polar orthorhombic Hf0.5Zr0.5O2 (space group 29) with a cation-site Sn fraction of 6.25%, (111) epitaxial film, 0% biaxial strain, alloy modeled by one Hf15Zr15Sn2O64 SQS | HSE06 on r2SCAN+rVV10 geometries (remark: not checked against measurements) | computed band gap (counting any defect levels): 5.42 eV
AbbA BcA stacking configuration of the parallel SnSe2-on-GaSe bilayer, stacking written from the bottom layer up, anion sites capitalized, lattice mismatch fully accommodated by strain | rev-vdW-DF2 with spin-orbit coupling (remark: not checked against measurements) | computed band gap: 0.49 eV
P21/c ZrO2 with 6.25% of the cations replaced by Pb, charge-balanced by O vacancies at 3.12% site concentration, stress-free, Zr30Pb2O62 SQS supercell, one configuration | DFT-HSE06 (remark: not checked against measurements) | computed band gap (counting any defect levels): 3.97 eV
Y-doped wurtzite Al0.83Sc0.17N with Y on 8.33% of cation sites, zero external stress, single Al36Sc8Y4N48 SQS cell, lowest-lying free (unconstrained) switching path found, 48-f.u. cell | HSE06 on r2SCAN+rVV10 geometries | computed band gap (at the transition state): 4.09 eV
Ruddlesden-Popper Ba3Zr2O7, (001) film at +2% biaxial strain, space group Cmcm | HSE06 on r2SCAN+rVV10 geometries (remark: not checked against measurements) | computed band gap: 4.56 eV
ZrO2:Sn (polar orthorhombic, Pca2_1) with Sn on 3.12% of cation sites and 3.12% of O sites vacant, the vacancies uncompensated, stress-free, Zr31SnO62 SQS supercell, one configuration | HSE06 on r2SCAN+rVV10 geometries (remark: not checked against measurements) | computed band gap (counting any defect levels): 2.28 eV
rutile-phase TiO2 containing 2 Al in place of Ti and 1 vacant O site per 8 formula units, lowest-energy config. found, fully strained (110) epi film on SnO2, SG P1 | DD-PBE0 on r2SCAN+rVV10 geometries (remark: not checked against measurements) | computed band gap: 4.05 eV
In-substituted polar orthorhombic HfO2 with In on 6.25% of cation sites and 1.56% of the O sites vacant to compensate it, (001) epitaxial film, +2% biaxial strain, alloy modeled by one Hf30In2O63 SQS | DFT-r2SCAN (remark: not checked against measurements) | computed band gap (counting any defect levels): 3.97 eV
dual cation-doped m-Hf0.5Zr0.5O2 (P21/c) with La on 3.12% and Al on 3.12% of cation sites and charge-compensating vacancies on 1.56% of O sites, stress-free, Hf15Zr15LaAlO63 SQS supercell, one configuration | HSE06 on r2SCAN+rVV10 geometries (remark: not checked against measurements) | computed band gap (counting any defect levels): 4.97 eV
P21/c ZrO2 with 6.25% of the cations replaced by Sc, charge-balanced by O vacancies at 1.56% site concentration, lattice-matched to the polar phase's (111) plane under +1% biaxial strain, own minimum-energy orientation, cation disorder from a single Zr30Sc2O63 SQS | HSE06 on r2SCAN+rVV10 geometries (remark: not checked against measurements) | computed band gap (counting any defect levels): 5.03 eV
Y-substituted polar orthorhombic Hf0.5Zr0.5O2 with Y on 6.25% of cation sites and 1.56% of the O sites vacant to compensate it, (111) film, -3% biaxial strain, Hf15Zr15Y2O63 SQS cell, homogeneous polarization switching via the tetragonal phase | HSE06 on r2SCAN+rVV10 geometries | computed band gap (at the transition state): 5.22 eV
polar orthorhombic (Pca21) HfO2 with Ti on 6.25% of the cation sites, (001) film at -3% biaxial strain, one quasi-random Hf30Ti2O64 cell | DFT-PBEsol (remark: not checked against measurements) | computed band gap (counting any defect levels): 3.01 eV
Y/Nb co-doped tetragonal Hf0.5Zr0.5O2 (P42/nmc) with 12.5% Y and 12.5% Nb on the cation sites, stress-free, Hf12Zr12Y4Nb4O64 SQS supercell, one configuration | DFT-HSE06 (remark: not checked against measurements) | computed band gap (counting any defect levels): 4.94 eV
Hf-alloyed anatase TiO2 with 1 Hf on the Ti sublattice per 8 formula units, (001) epilayer with -2% biaxial strain, sp. gr. P-4 | HSE06 on r2SCAN+rVV10 geometries (remark: not checked against measurements) | computed band gap: 3.93 eV
Lu-doped wurtzite GaN with Lu on 16.7% of cation sites, (0001)-oriented film at +2% biaxial strain, single Ga40Lu8N48 special quasirandom structure, lowest unconstrained polarization-switching path found for 48 formula units | HSE06 on r2SCAN+rVV10 geometries | computed band gap (at the transition state): 2.73 eV
B-doped wurtzite Al0.75Sc0.25N with B on 8.33% of cation sites, (0001) epitaxial film, +3% biaxial strain, alloy modeled by one Al32Sc12B4N48 SQS | DFT-r2SCAN (remark: the same calculation in HSE06 missed its lab check) | computed band gap (counting any defect levels): 2.28 eV
zinc blende AlN co-doped with 8.33% Ca and 8.33% Ti on the cation sites, stress-free, Al40Ca4Ti4N48 SQS supercell, one configuration | HSE06 on r2SCAN+rVV10 geometries (remark: this method missed its lab check) | computed band gap (counting any defect levels): 2.78 eV
dual cation-doped m-ZrO2 (P21/c) with Y on 6.25% and Sc on 6.25% of cation sites and charge-compensating vacancies on 3.12% of O sites, stress-free, Zr28Y2Sc2O62 SQS supercell, one configuration | r2SCAN+rVV10 (remark: not checked against measurements) | computed band gap (counting any defect levels): 4.11 eV
Ga-doped wurtzite Al0.67Sc0.33N with Ga on 8.33% of cation sites, zero external stress, single Al28Sc16Ga4N48 SQS cell, lowest-lying free (unconstrained) switching path found, 48-f.u. cell | HSE06 on r2SCAN+rVV10 geometries | computed band gap (at the transition state): 4.09 eV
Yb-substituted polar orthorhombic Hf0.5Zr0.5O2 with Yb on 6.25% of cation sites and 1.56% of the O sites vacant to compensate it, stress-free, Hf15Zr15Yb2O63 SQS supercell, one configuration | HSE06 on r2SCAN+rVV10 geometries (remark: not checked against measurements; 4f levels left out) | computed band gap (counting any defect levels): 4.91 eV
1L-PtSe2 on polar 1L-Ga2S3 (α-In2Se3 type), 1×1/1×1 stacking, polar layer strained to match, polarization pointing toward PtSe2 on its tetrahedral side | optB86b-vdW (remark: not checked against measurements) | computed band gap: 1.32 eV
La-doped wurtzite GaN with La on 33.3% of cation sites, (0001)-oriented film at +1% biaxial strain, single Ga32La16N48 special quasirandom structure, lowest unconstrained polarization-switching path found for 48 formula units | HSE06 on r2SCAN+rVV10 geometries | computed band gap (at the transition state): 2.31 eV
wurtzite AlN with Y on 8.33% of the cation sites, stress-free, one quasi-random Al44Y4N48 cell | r2SCAN+rVV10 (remark: the same calculation in HSE06 missed its lab check) | computed band gap (counting any defect levels): 4.18 eV
P42/nmc tetragonal Hf0.5Zr0.5O2, Mg on 3.12% of cation sites, compensating O vacancies on 1.56% of O sites, stress-free, Zr16Hf15MgO63 SQS supercell, one configuration | r2SCAN+rVV10 (remark: not checked against measurements) | computed band gap (counting any defect levels): 4.63 eV